DFT results

Ta2Ge in I4/mcm, neutral interstitial N atom (N_i), 24-atom supercell, Ta-rich conditions
functional: rVV10
formation energy: -0.42 eV

KTaO3 in R-3, (11-20)-oriented surface, 10.9 Å thick layer
functional: TM
remark: doubtful: it includes the strain energy of another functional's geometry
surface energy: 0.65 J/m2